| Formula | Space group | System | Theory | Result |
|---|---|---|---|---|
| HgZnCd<sub>4</sub>S<sub>4</sub>Se<sub>2</sub> | Cm, #8 | - | r²SCAN | formation energy -0.73 eV atom⁻¹ |
| MoKCs<sub>2</sub>BrCl<sub>5</sub> | I4mm, #107 | - | DD-r2SCANH | net spin moment 0.30 Bohr magnetons per atom |
| Fe<sub>13</sub>Ge<sub>3</sub> | Pm-3m, #221 | - | PBEsol | density of states N(E) averaged over approximately E<sub>F</sub> ± 0.4 eV 0.976 states/eV per atom; spin polarisation of the electronic states near the Fermi level -1.19 %; highest spin moment of any atom 2.478 μB |
| CrB | Cmcm | - | r2SCAN+SOC | density of states N(E) averaged over approximately E<sub>F</sub> ± 0.2 eV 0.604 states/eV per atom |
| NaRbO | P4/nmm, #129 | (100)-oriented surface, 8.1 Å film | PBEsol | ionization potential 2.04 eV |
| Cu<sub>3</sub>BaS<sub>3</sub> | R-3, #148 | neutral Ba self-interstitial (Ba<sub>i</sub>), 28-atom cell | optB88-vdW | density of states N(E) averaged over approximately E<sub>F</sub> ± 0.4 eV 0.429 states/eV per atom |
| Sc4Pt3Ge | Pmm2 | - | r²SCAN | lattice parameter a 3.461 angstrom; cell parameter along the b axis 4.285 angstrom; c-axis lattice parameter 10.17 angstrom; volumetric mass density 9.226 g/cm³; average distance from each atom to its closest neighbor 2.725 angstrom; avg. distance from Ge to its 9 NNs 2.825 angstrom |
| Y9Al3S2O | P-3m1 | - | HSE06 | average volume per atom 24.6 Å^3/atom |